First-principles data

amorphous InGaZnO4, In atom (with a share of the trapped electrons; neighbours O at 2.11, 2.12, 2.26 and 2.41 Å; nearest metal Ga at 2.64 Å; 4.52 Å from the defect) at interstitial H (charge -1; as a hydroxyl; nearest metals Ga at 2.4 Å, Zn at 2.6 Å, In at 2.8 Å, Ga at 3.1 Å and Zn at 3.3 Å) / r2SCAN (remark: such values missed their lab check, which had only other elements; a learned potential made the glass; metals trap two of the electrons, and in HSE06 such forms are almost never as stable as charge +1; includes a lasting rearrangement of the glass) / C_Q(¹¹⁵In): -299 MHz / electric-field-gradient (EFG) asymmetry η: 0.68